First-principles data

Compound  System  Theory  Remark  Result
bare Ta(110) slab  F atom (in F3Si; bonded to Si, and to Ta of the surface; one of 2 alike) of reacted SiF4 (split into F3Si (on Ta) and F (on Ta)), coverage 0.81 per nm²  r2SCAN on r2SCAN+rVV10 geometries  other products may be lower  ground-state partial charge on F from Bader analysis -0.87 e; Bader charge of F with the core hole (hole charge included) -0.12 e; core-hole-induced increase in the adsorbate's Bader electron count (overestimates CT) 0.55; spread of the F 1s initial-state shifts across like atoms (highest minus lowest) 0.24 eV
reaction Mo((CH3)3CN)2(N(CH3)2)2(g) + 3 SiH2I2(g) → MoSi2(s) + 2 (CH3)3CNH2(g) + 2 CH3NCH2(g) + SiI2(g) + 4 HI(g)  -  ωB97M-V with measured sublimation enthalpies and rev-vdW-DF2's formation energy of the solid  this method missed its lab check  298 K reaction enthalpy 1.46 eV
reaction Al(N(CH3)2)(dmap)* → Al(N(CH3)2)* + dmap* on Al-terminated Ni2Al3(10-11)  dmap: 1-dimethylamino-2-propoxide  harmonic transition-state theory on optB88-vdW//rev-vdW-DF2  the same calculation in rev-vdW-DF2 missed its lab check on barriers  log₁₀ of the forward rate constant kf (s⁻¹) at 200 °C -7.5; log₁₀ of the forward rate constant kf (s⁻¹) at 300 °C -4.0; log₁₀ of the forward rate constant kf (s⁻¹) at 400 °C -1.5; common logarithm of the rate constant of the back reaction in s⁻¹ per site, at 300 °C and unit coverages -2.3
near-interface N vacancy in Al2SiO5/GaN(0001)  6.2 Å into the GaN from interface 2, the N face, (000-1), of GaN against Al2SiO5, at a site bonded to 4 Ga  HSE06  one site in one model; a metastable level; this method missed its lab check  optical (vertical) defect level for charge +2 → +1, referenced to the valence band edge of GaN 1.32 eV; reorganisation energy released in charge state +1 after vertical charge transition from +2 0.97 eV; optical (vertical) defect level for charge +1 → +2, referenced to the valence band edge of GaN -0.48 eV; reorganisation energy released in charge state +2 after vertical charge transition from +1 0.83 eV; ΔQ = (Σ mi ΔR_i²)^½ between charge states +2 and +1 3.9 amu^½ Å
GaSb (F-43m) with C on 1.56% of the Sb sites (2.7×10²⁰ cm⁻³)  periodic array of neutral dopants, at the undoped r2SCAN+rVV10 lattice, no spin-orbit coupling  r²SCAN  not checked against measurements  Fermi level position below the VBM in a rigid-band model of the undoped host with the same number of holes 0.163 eV; N(EF) of the undoped host with rigid bands at the same hole concentration 2.6e+21 per eV per cm³
a-In-Zn-O (cation ratio In:Zn = 1:1)  Zn atom (bonded to 4 O; 1.99 Å from the defect) at an O vacancy (charge +2; the missing O was bonded to 1 In and 2 Zn; nearest metals Zn at 2.0 Å, Zn at 2.1 Å, In at 2.2 Å, Zn at 3.4 Å and Zn at 3.6 Å)  HSE06 on r2SCAN geometries  such values missed their lab check; a learned potential made the glass  electric quadrupole interaction constant C_Q(⁶⁷Zn) 13.4 MHz
otherwise chlorine-covered, 2×1-reconstructed (001) surface of silicon  reaction P(SiH3)3(g) → P(SiH3)2* + SiH3* (dissociative adsorption) at the two atoms of one dimer (bare Si and bare Si), 2.36 nm² cell  transition-state theory on HSE06-D3(BJ)//r2SCAN+rVV10 with a ωB97M-V cluster correction  r2SCAN+rVV10 missed its lab check on barriers  log10 k for the surface reaction of the adsorbed reactant (k in s⁻¹, 1000 °C) 10.6
amorphous Si2N2O (NH2: 1.7 nm⁻², OH: 3.4 nm⁻², NH: 3.4 nm⁻²)  C atom (bonded to 3 H and Al; one of 3 alike) of intact adsorbed AlMe3, coverage 0.85 per nm²  PBEsol ΔSCF on r2SCAN+rVV10 geometries  its lab check passed, but had no case like this; one small patch, and a learned potential made the glass; the surface is metastable, as it has a lower form  C 1s core-level binding energy (CLBE, from the surface's pre-adsorption vacuum level, aligned to one measured peak) 287.94 eV